DFT results

Formula	Space group	Case	Functional	Remark	Result
silicon (100) surface in the 2×1 reconstruction with one chlorine atom bonded to each dimer atom	-	Cl atom (in Cl2MoO2; bonded to Mo; one of 2 alike) of reacted MoO2Cl2 (turned into Cl3MoO2 (with Cl from the slab, on Si)), θ = 0.85 nm⁻²	r2SCAN ΔSCF on r2SCAN+rVV10 geometries	its lab check passed, but had no case like this; other products may be lower; less sure, as electrons probably drifted into a level that the hole pulls down	Cl 2p3/2 XPS binding energy referred to the vacuum level of the surface before adsorption and calibrated to a single measured peak 203.74 eV
cyclo[C(CH2CH3)CH2CH2CH2CH2CH](ads) on Ru(10-11)	-	-	rev-vdW-DF2	this method missed its lab check on binding energies	G_ads (harmonic), 10 Pa, 200 °C -0.34 eV; G_ads (harmonic), 10 Pa, 300 °C -0.05 eV; G_ads (harmonic), 10 Pa, 400 °C 0.23 eV
Al0.67Sc0.33N in the flat-layer P6_3/mmc-type hexagonal structure (planarity imposed), with Mg on 2.08% and Hf on 2.08% of cation sites	-	zero stress, one Al30Sc16HfMgN48 special quasirandom structure (SQS)	HSE06 on r2SCAN+rVV10 geometries	this method missed its lab check	calculated band gap E_g (counting any defect levels) 2.79 eV
amorphous Ga-Zn-O with Ga:Zn = 2:1	-	O atom (bonded to 3 Ga; 3.48 Å from the defect) at an O vacancy holding one H (charge +1; as H on metal; the missing O was bonded to 2 Ga and 1 Zn; nearest metals Ga at 1.8 Å, Zn at 2.2 Å, Ga at 2.8 Å, Ga at 3.1 Å and Ga at 3.3 Å)	HSE06 on r2SCAN geometries	such values missed their lab check; a learned potential made the glass	¹⁷O quadrupolar coupling constant C_Q 5.54 MHz
CoSi2(111) (bare, Si-Co-Si termination)	-	surface Co atom (bonded to 7 Si, and to C of the adsorbate; 0.3 Å below the adsorbate-free surface's top heavy atom) beside reacted Mo(CO)6 (split into C5MoO5 (on Co and Si) and CO (on Co)), θ = 0.91 nm⁻²	r2SCAN on r2SCAN+rVV10 geometries	other products may be lower	Q_Bader of Co (ground state) -0.63 e; atoms-in-molecules (AIM) charge on Co with the core vacancy present and its charge counted -0.45 e
a-InGaZnO4 model prepared by cooling at 3 K/ps	-	O atom (bonded to 2 Ga and 1 Zn; 2.76 Å from the defect) at an O vacancy (charge 0; the missing O was bonded to 1 Ga and 3 Zn; nearest metals Ga at 1.6 Å, Zn at 1.8 Å, Zn at 1.8 Å, Zn at 3.1 Å and Ga at 3.4 Å)	DFT (r2SCAN)	not checked against measurements; a learned potential made the glass; with the core hole its sign may differ	initial-state ΔBE(O 1s) vs. the O mean in the defect-free film 0.18 eV; initial-state ΔBE(O 1s) vs. the same atom without the defect 0.14 eV
Si-Si oxidation in the SiH(SiH3)2-SiH3 silicon cluster model by HOCl(aq)	-	oxidation in a single elementary step, 1 molar etchant, 3 more waters included explicitly	ωB97M-V/C-PCM//B3LYP-D4	this method missed its lab check	Gibbs free energy of activation ΔG‡ at 25 °C for the greatest climb from the reactants or any previously reached minimum 119.3 kJ mol⁻¹; log₁₀(k_TST/s⁻¹) per bond (25 °C, [etchant] = 1 M) -8.1
4H-SiC	-	interstitial F, 4H host, orientation-averaged, 1×10²⁰ defects per cm³ in charge state -1, scattering by free electrons and holes omitted	PBEsol (partly with r2SCAN force constants) + T-matrix and Boltzmann transport	the same calculation in r2SCAN missed its lab check on dopants that give free carriers; the defect's scattering is probably a little low; from a small supercell, whose images affect the defect strongly	κ_lat(200 K) 523 W/mK; κ_lat(400 K) 201 W/mK; κ_lat(600 K) 127 W/mK
interstitial O near the interface of amorphous Al2O3 on amorphous InGaZn4O7	-	0.3 Å into the amorphous Al2O3 from interface 2, bonded to 1 Al + 1 O at charge 0, bonded to 2 Al + 1 Ga at charge -2	HISS	one site in one model; shallow levels aren't counted	preferred charge state for a Fermi level at the valence band top of amorphous InGaZn4O7 0.00 e; q at E_F = E_CBM of amorphous InGaZn4O7 -2 e
hydrogenated amorphous silicon carbide (SiC:H) with 42% H (modelled as Si40C44H60)	-	reaction Si-Si + HF → Si-F + H-Si of one molecule with one Si-Si bond, at one 2.47 Å bond picked for a low transition state, with the attacked Si bonded to 3 C and 1 Si, and the leaving Si to 3 C and 1 Si at angles of 101°, 110° and 119° to the bond	rev-vdW-DF2 on r2SCAN+rVV10 geometries	not checked against measurements; the glass is a bond-switching model	relative energy ΔE of the reactant complex (free gas + empty glass = 0) 0.32 eV
gas-phase dissociative ionization e⁻ + AlMe(OtBu) → Al(OtBu)⁺ + CH3 + 2 e⁻	-	-	CCSD(T)//ωB97X-D3(BJ)	not checked against measurements	thermochemical threshold at 0 K 9.85 eV
monoclinic ZrO2	No. 14	substitutional Si on the Zr site, most favourable atomic arrangement for each defect charge	DFT (r2SCAN)	not checked against measurements	V_rel (q = 0) 3.5 Å3; slope of the defect formation energy versus biaxial strain in the (001) plane (tensile positive) for charge state 0 141 meV/%; strain derivative of the defect formation energy under uniaxial tension along [100], charge state 0 12 meV/%
Cd_Sn point defect in suspended monolayer 1T-SnSe2	-	-	rev-vdW-DF2	a carrier spreads over the cell; such values missed their lab check	transition level ε(1+/2+) measured from the VBM -0.15 eV; transition level ε(1+/2+) measured down from the CBM 0.86 eV; position of the +2/+1 defect transition level relative to E_vac -6.32 eV; transition level ε(0/1+) measured from the VBM 0.45 eV; transition level ε(0/1+) measured down from the CBM 0.26 eV; position of the +1/0 defect transition level relative to E_vac -5.72 eV
t-Hf0.5Zr0.5O2 (space group P42/nmc) co-doped with 3.12% La and 3.12% Ga on cation sites plus 1.56% compensating V_O per O site	-	zero stress, one Hf15Zr15LaGaO63 special quasirandom structure (SQS)	r2SCAN+rVV10	not checked against measurements; the cell is held, and may deform if free	average high-frequency dielectric constant ε_∞ 4.87
appearance of O⁺ from gaseous GeOCl2 under electron impact (co-products: GeCl2 + 2 e⁻)	-	-	PBE0-D3(BJ)//ωB97X-D3(BJ)	not checked against measurements	thermochemical threshold at 0 K 17.01 eV
α-cristobalite SiO2(101) with 4.9 single silanols per nm²	-	Hf atom (in C8H21HfN2O; bonded to O and 2 N, and to 2 O of the surface) of the adsorbed product of the step O-Hf(NEt2)3* + H2O → O-Hf(NEt2)2(OH)* + HNEt2 (earlier: Hf(NEt2)4 binds at O-H and loses NEt2 as HNEt2), coverage 0.61 per nm²	r2SCAN+rVV10	the product may have lower forms	length of the Hf–O bond 2.01 angstrom; smallest bonded Hf–N distance 2.01 angstrom; max. Hf-N bond distance 2.04 angstrom; minimum Hf–O bond distance to the substrate 1.98 angstrom; longest Hf–O bond length to the surface 2.54 angstrom; height relative to the topmost heavy atom of the surface before adsorption 1.4 angstrom
amorphous In-Ga oxide (In:Ga = 1:2)	-	Ga atom (bonded to 4 O; 3.70 Å from the defect) at an O vacancy holding two H (charge +2; as one H on metal and a hydroxyl; the missing O was bonded to 1 In and 2 Ga; nearest metals Ga at 1.8 Å, In at 2.1 Å, Ga at 2.2 Å, In at 3.3 Å and Ga at 3.6 Å)	HSE06 on r2SCAN geometries	such values missed their lab check; a learned potential made the glass; the structure isn't a minimum in HSE06	⁷¹Ga quadrupole coupling C_Q (eQV_zz/h) -13.1 MHz
wurtzite GaN	P63mc	Mn on Ga's site, charge -1, spin 5/2, about C3v symmetry, nucleus: Ga with 4 N at 1.95 Å, 5.18 Å from the atom with the most spin	DD-PBE0 on HSE06 geometries	the isotropic part lacks core polarization	Fermi contact term for ⁶⁹Ga 2.11 MHz; ⁶⁹Ga anisotropic hyperfine parameter b (A∥ = a + 2b) 0.25 MHz
O-precovered Rh(211) (16.9 × 10¹⁴ O cm⁻²): O2* → 2 O*	-	1.07 nm² of surface per periodic cell	RPBE//rev-vdW-DF2	the layer has a lower arrangement that the search missed; the surface itself rearranges; may include a further rebuilding of the surface; the layer is metastable	TS energy shift, covered minus clean surface, gas-referenced 1.77 eV
amorphous Ga-Zn-O with Ga:Zn = 1:5	-	O atom (bonded to 3 Zn; 2.86 Å from the defect) at an O vacancy holding one H (charge +1; as H on metal; the missing O was bonded to 4 Zn; nearest metals Zn at 1.7 Å, Zn at 2.1 Å, Zn at 2.8 Å, Zn at 3.2 Å and Zn at 3.6 Å)	LAK on r2SCAN geometries	such values missed their lab check; a learned potential made the glass; includes a lasting rearrangement of the glass	¹⁷O quadrupolar coupling constant C_Q 4.36 MHz
amorphous In-Ga oxide (In:Ga = 1:5)	-	Ga atom (bonded to 5 O; 2.91 Å from the defect) at interstitial H (charge +1; as a hydroxyl; nearest metals Ga at 2.4 Å, Ga at 2.6 Å, In at 2.7 Å, Ga at 2.9 Å and Ga at 3.6 Å)	HSE06 on r2SCAN geometries	such values missed their lab check; a learned potential made the glass	⁷¹Ga quadrupole coupling C_Q (eQV_zz/h) -20.6 MHz
a shorted capacitor of tetragonal (P4mm) BaTiO3 (001) between Pt(001) electrodes	-	16 cation planes thick, ending in TiO2 below and BaO above, fcc Pt strained to fit the film, abrupt single-domain model, polarized toward the top interface, reached by spontaneous reversal from the opposite polarity	r2SCAN+rVV10	not checked against measurements	out-of-plane internal field E_int in the film (positive if parallel to the polarization) 2.1 MV/cm
gaseous CH3CH2PO2OH	-	-	ωB97M-V//ωB97X-D3(BJ)	not checked against measurements	adiabatic electron affinity E_ea 3.99 eV
the gas-phase dissociation SnCl2Br2⁺ → SnCl2Br + Br⁺	-	-	ωB97M-V//ωB97X-D3(BJ)	not checked against measurements	energy of dissociation at 0 K 4.12 eV
the reaction Mo((CH3)3CN)2(N(CH3)2)2* → Mo((CH3)3CN)2(CH3NCH2)(N(CH3)2)* + H* on Mo(110) precovered with 3.4 C2H5 per nm²	-	1.75 nm² cell	RPBE//rev-vdW-DF2	the layer rearranges into a higher form than its reference, and a lower one may exist	transition-state energy relative to the gas-phase reactant 3.54 eV; TS energy shift, covered minus clean surface, gas-referenced 3.49 eV
TiN	No. 225	V_Ti at the maximum of the generalized stacking fault energy curve for 1/2[1-10] slip on (110)	DFT (r2SCAN)	-	V_rel (far from the fault) -3.2 Å3
zinc-blende InP	No. 216	substitutional C on the P site, most favourable atomic arrangement for each defect charge	DD-r2SCAN	-	trace of the relaxation volume tensor for q = -1, E_F at the VBM -22.0 Å3; relaxation volume in charge state -1 with the Fermi level at the conduction band minimum -36.1 Å3; ∂E^f/∂ε_biax, (001) plane, tensile ε > 0, q = -1, E_F = VBM 89 meV/%; strain coefficient of the formation energy for uniaxial stress along [110], tension positive, charge state q = -1, E_F = VBM 44 meV/%
the gas-phase dissociative ionization e⁻ + n-C3F7 → C2F4 + CF3⁺ + 2 e⁻	-	parent molecule: heptafluoropropyl radical	ωB97M-V//ωB97X-D3(BJ)	not checked against measurements	thermochemical threshold at 0 K 10.71 eV
interstitial O in amorphous Ga2O3	-	at a site where it rests at charge 0 as a peroxide ion, with O bonded to Ga at 2.14 Å, Ga at 2.16 Å, and O bonded to Ga at 1.84 Å	DFT (r2SCAN)	a learned potential made the glass; not checked against measurements, and a related check on crystals missed; the RPA puts such levels lower in energy; one site in one model	transition level ε(2−/0) measured down from the CBM 1.46 eV
gas-phase dissociative ionization e⁻ + SiMe2(SiH3) → SiMe2 + SiH3⁺ + 2 e⁻	-	-	r2SCAN-D4//ωB97X-D3(BJ)	not checked against measurements	thermochemical threshold at 0 K 10.80 eV
gaseous NbF5(CO)	-	name: carbonylpentafluoroniobium	B2GP-PLYP-D3(BJ)//ωB97X-D3(BJ)	not checked against measurements; an electronic state is unsure	vertical ionization energy 14.71 eV
zinc-blende GaAs	-	missing Ga atom, charge -2, spin 1/2, about C3v symmetry, nucleus: As with 3 Ga at 2.43 to 2.44 Å, 3.7 Å from the atom with the most spin, mean of 3 alike	hybrid DFT (HSE06)	sensitive to the k-mesh; the isotropic part lacks core polarization; in a test radical the isotropic part was over 25% off the all-electron value	⁷⁵As A-tensor principal value closest to zero 58.4 MHz; ⁷⁵As principal hyperfine coupling constant of intermediate magnitude 59.0 MHz; ⁷⁵As principal hyperfine coupling constant of largest magnitude 86.1 MHz